DFT results

* [Hg(OH)₂(H₂O)] dissolved in water, T-shaped, singlet: ωB97M-V/SMD//B3LYP-D4 with no outer waters Wiberg bond order from Hg to hydroxide 0.44
* low-density a-InGaZnO₄ model with ρ = 5.24 g·cm⁻³, O atom (bonded to 2 In, 1 Ga and 1 Zn; 2.68 Å from the defect) at an O vacancy holding one H (charge -1; as H on metal; the missing O was bonded to 2 In, 1 Ga and 1 Zn; nearest metals Zn at 1.8 Å, Ga at 1.9 Å, In at 2.0 Å, In at 2.6 Å and In at 3.8 Å): r2SCAN (remark: not checked against measurements; a learned potential made the glass; it may ionize in a larger cell; metals trap two of the electrons, and in HSE06 such forms are almost never as stable as charge +1; without the cell's charged background, about 0.2 eV higher per unit of positive charge; with the core hole its sign may differ) initial-state O 1s binding-energy shift (relative to its element's mean in the defect-free film) 0.37 eV, initial-state O 1s binding-energy shift (relative to the same atom without the defect) 0.10 eV
* bare TiN(100) versus amorphous Si3N4 with 4.3 NH2 and 4.3 NH per nm², initial uptake of tricarbonyl(2,3-dimethylbutadiene)ruthenium after the inhibitor butanal (100 Pa; a full layer wherever it stays), precursor at 10 Pa: transition-state theory on rev-vdW-DF2//r2SCAN+rVV10 (no better than guessing on published processes) (remark: this method missed its lab check on sticking probabilities; first steps on ideal surfaces, not a film's selectivity; one patch of a glass that a learned potential made; the limits are for a further step that takes 1 s or no time; the slab has a lower form; this approach missed its lab check on selectivity; uptake on TiN(100) is rough) lower limit of log10 of the uptake rate on TiN(100) over that on Si3N4 (150 °C) -23.7, lower limit of log10 of the uptake rate on TiN(100) over that on Si3N4 (250 °C) -19.8, lower limit of log10 of the uptake rate on TiN(100) over that on Si3N4 (350 °C) -17.1, upper limit of log10 of the uptake rate on TiN(100) over that on Si3N4 (150 °C) -22.4, upper limit of log10 of the uptake rate on TiN(100) over that on Si3N4 (250 °C) -18.6, upper limit of log10 of the uptake rate on TiN(100) over that on Si3N4 (350 °C) -16.0
* polar orthorhombic (Pca21) HfO2 with Al on 6.25% of the cation sites and compensating vacancies on 1.56% of the O sites, (001) film at 0% biaxial strain, one quasi-random Hf30Al2O63 cell, uniform polarization reversal through the tetragonal structure: r2SCAN+rVV10 (remark: this method missed its lab check; the tetragonal structure is distorted; real films switch at far lower fields) intrinsic coercive field from the path's steepest slope (forward) 11.7 MV/cm, intrinsic coercive field from the path's steepest slope (backward) 8.6 MV/cm
* an isolated pair of neutral P and Re atoms, lowest electronic state found, relative to the separate atoms: scalar-relativistic MP2 (remark: not checked against measurements; lacks spin-orbit coupling, which matters here) interaction energy (0.9 Å apart) 194.0 eV, interaction energy (1 Å apart) 120.1 eV, interaction energy (1.1 Å apart) 75.04 eV, interaction energy (1.2 Å apart) 47.78 eV, interaction energy (1.3 Å apart) 29.60 eV, interaction energy (1.4 Å apart) 16.91 eV
* one S atom replacing one Si atom 4.5 Å under the Si-terminated (011) face of IrSi, lattice constants ordered b < a < c: rev-vdW-DF2 (remark: a whole plane shifted sideways, so it may depend on the slab's size) height of S above the clean surface's top atoms -4.43 Å, displacement of S from the lattice site 0.28 Å, distance from S to the nearest Ir 2.38 Å, distance from S to the nearest Si 2.87 Å, Bader charge of S -0.30 e, largest displacement of a host atom 0.37 Å
* amorphous In-Ga-Zn oxide (In:Ga:Zn = 1:4:1), In atom (neighbours O at 2.01, 2.03, 2.12, 2.17 and 2.57 Å; nearest metal Ga at 3.05 Å; 2.51 Å from the defect) at an O vacancy (charge +2; the missing O was bonded to 2 In and 1 Ga; nearest metals Ga at 2.2 Å, In at 2.5 Å, In at 2.6 Å, Ga at 3.1 Å and In at 3.4 Å): r2SCAN (remark: not checked against measurements; a learned potential made the glass; without the cell's charged background, about 0.2 eV higher per unit of positive charge; with the core hole its sign may differ) initial-state In 1s binding-energy shift (relative to its element's mean in the defect-free film) 0.31 eV, initial-state In 1s binding-energy shift (relative to the same atom without the defect) 0.73 eV
* amorphous SiO₂ surface with an OH density of 4.1 nm⁻², etch step (*O)2SiF(OH) + HF(g) + NH3(g) → (*O)SiF2(OH) + *OH + NH3(g) (HF breaking the Si-O back bond, with NH3 as the proton's relay), initial bond lengths at one Si site: Si–F 1.59 Å, Si–O 1.59, 1.61, 1.63 Å, cell area 1.45 nm²: ωB97M-V//r2SCAN+rVV10 (remark: not checked against measurements; one patch of a glass that a learned potential made; one site of one small amorphous model; the reference surface relaxed to a lower form; the surface is metastable, as it has a lower form) co-adsorption energy of both molecules before reaction (negative if bound) -1.40 eV, reaction energy (from the separated reactants to the separated products) -0.38 eV, reaction energy (from the separated reactants to the separated products, at the best site found) -0.69 eV, reaction energy (from the separated reactants to the adsorbed products, before desorption) -1.10 eV
* β-silicon nitride, hydrogen in an interstitial position, spin magnetic moments of 1 and 0 μB in charge states 0 and -1, respectively, metastable in charge state -1: r2SCAN (remark: one charge is never the lowest (negative U); one vibration describes it poorly; such barriers missed their lab check, and real ones can be far lower) Marcus capture barrier (hole capture at charge -1) 0.04 eV
* Ti5Si3 [P63/mcm], Ti on Si's site paired with interstitial Si, lowest such form found: r2SCAN + dilute-defect thermodynamics with r2SCAN vibrations (remark: not checked against measurements; uses lower magnetic states in which it wasn't relaxed) log10 of the equilibrium concentration per lattice site at 400 °C (stoichiometric crystal) -19.1, log10 of the equilibrium concentration per lattice site at 400 °C (0.2 at.% excess Si) -24.6, log10 of the equilibrium concentration per lattice site at 400 °C (0.2 at.% excess Ti) -15.7
* substitutional defect Pd_S in an unsupported 1T-SnS₂ sheet one monolayer thick: HSE06 (remark: a hybrid suits the metal reservoir poorly; not checked against measurements) formation energy when neutral (from fcc Pd and α-S) 1.44 eV
* CsCl-type IrAl(110) roughened by a half-monolayer strip of its own atoms between two straight steps, inter-step distance around 12.7 Å, slab cross-section 76 Å²: PBEsol + Boltzmann transport (remark: the same calculation in r2SCAN missed its lab check on pure metals) diffuseness 1 - p of electron scattering (share of drift momentum lost, 0 if specular) 0.419, added resistivity times thickness per surface of a thick film (averaged over current directions) 17.09 μΩ cm nm, added resistivity times thickness per surface of a thick film (current along [001], parallel to the steps) 9.71 μΩ cm nm, added resistivity times thickness per surface of a thick film (current along [1-10], across the steps) 24.18 μΩ cm nm
* layered hexagonal (held flat) Ga0.75Sc0.25N with La on 12.5% of the cation sites, stress-free, one quasi-random Ga30Sc12La6N48 cell: LDA (remark: not checked against measurements) energy relative to the wurtzite phase 209.8 meV per formula unit
* aqueous cleavage of the Si-N bond of Si(OH)3-NHSiH3 (a cluster model of silicon nitride) by water (helped by acetic acid), explicit solvation by 3 further H2O, 1 mol dm⁻³ etchant, by an associative mechanism: PBE0-D3(BJ)/SMD//B3LYP-D4 (remark: this method missed its lab check; ωB97M-V's Si-N barriers are far below those from measured etch rates) Gibbs energy barrier at 25 °C (largest rise from the reactants or any minimum reached first) 46.6 kJ/mol, log10 of the Eyring rate per bond in s⁻¹ (25 °C, 1 mol/L of etchant) 4.6
* wurtzite gallium nitride [P6₃mc, #186], gallium vacancy paired with manganese replacing gallium, N↑ − N↓ equivalent to 3 μB at q = -2 and 4 μB at q = -3: HSE06 + one-dimensional multiphonon theory (remark: from an extrapolated curve; other routes probably dominate; such values missed their lab check badly, and real capture can be far faster) direct multiphonon capture cross-section at 300 K (hole capture at charge -3) 1e-23 cm², direct multiphonon capture cross-section at 150 K (hole capture at charge -3) 2.4e-24 cm², direct multiphonon capture cross-section at 450 K (hole capture at charge -3) 9.8e-23 cm², direct multiphonon capture coefficient at 300 K (hole capture at charge -3) 1e-16 cm³/s, activation energy of the capture cross-section near 300 K (hole capture at charge -3) 0.11 eV
* the reaction SiN(CH3)2* → N(CH3)2* + Si* on Ni-terminated δ-Ni2Si(100) (axes b < a < c): optB88-vdW//rev-vdW-DF2 (remark: the same calculation in rev-vdW-DF2 missed its lab check) activation barrier from the adsorbed reactant 0.84 eV
* solid Ti(C14H16Ge) (C14H16Ge has SMILES [CH3][Ge]([CH3])([C]1=CC=CC=C[CH-]1)[c-]1cccc1), molecular solid, space group: Pnma, formula units per primitive cell: 4: PBE0-D4//rev-vdW-DF2 (remark: the same calculation in rev-vdW-DF2 missed its lab check on differences between like compounds) static sublimation energy (no vibrations) 97.7 kJ/mol, sublimation enthalpy at 298 K (estimated as the static energy minus 2RT) 92.8 kJ/mol, D4 dispersion part of the static sublimation energy 101.7 kJ/mol
* OSG (SiCOH) with one methyl group per three Si atoms (modeled as Si₃₀C₁₀O₅₅H₃₀), one H2O molecule, site of lowest insertion energy in one supercell, nearest atom of the unperturbed glass 2.59 Å from its center, tightest contact H–O 2.01 Å: PBE0-D3(BJ) on r2SCAN+rVV10 geometries (remark: not checked against measurements; the glass is a bond-switching model) solution energy (from the free gas, negative if bound) -0.50 eV
* the gas-phase dissociative ionization e⁻ + HfCl3(OiPr) → HfCl3 + OiPr⁺ (rearranged) + 2 e⁻: PBE0-D3(BJ)//ωB97X-D3(BJ) (remark: not checked against measurements) thermochemical threshold energy at 0 K 10.95 eV
* rearranged form of bare C54-TiSi2(001), after adsorbing 11.5 Cl per nm², removal of one surface atom as TiCl4(g), 1.57 nm² cell: rev-vdW-DF2//r2SCAN+rVV10 (remark: not checked against measurements; a rebuilt layer, which a real surface needn't reach; an upper bound) removal energy (at the easiest site found, with any ligands taken from the surface) 0.48 eV
* gallium antimonide-I, indium replacing gallium, charge state 0, 1×10²⁰ defects per cm³: r2SCAN + T-matrix and Boltzmann transport (remark: this method missed its lab check) lattice thermal conductivity at 300 K (with only the defect's mass change) 31.6 W/(m K), lattice thermal conductivity at 300 K (with only the defect's force-constant change) 31.9 W/(m K)
* wurtzite AlN with Ga on 50% of the cation sites, stress-free, one quasi-random Al24Ga24N48 cell, lowest unconstrained path found for polarization reversal in 48 formula units: HSE06 on r2SCAN+rVV10 geometries computed band gap (at the transition state) 4.0 eV
* rutile-type TiO₂–HfO₂ superlattice with (100) interfaces, 3/3 cation-plane sequence, zero-stress P2 structure, undistorted rutile reference frame: PBEsol on r2SCAN+rVV10 geometries (remark: this method missed its lab check) optical permittivity along a 5.60, optical permittivity along b 5.78, optical permittivity along c 6.15
* diamond-cubic germanium [Fd-3m, #227], zinc in an interstitial position, N↑ − N↓ equivalent to 0 μB at q = +2 and 1 μB at q = +1: DD-r2SCAN (remark: such values missed their lab check) relaxation energy (charge +2, from the geometry of charge +1) 0.01 eV, Huang Rhys factor (charge +2, from the geometry of charge +1) 0.69, effective phonon energy (charge +2, along the +2/+1 configuration coordinate) 19 meV, relaxation energy (charge +1, from the geometry of charge +2) 0.01 eV, Huang Rhys factor (charge +1, from the geometry of charge +2) 0.68, effective phonon energy (charge +1, along the +2/+1 configuration coordinate) 19 meV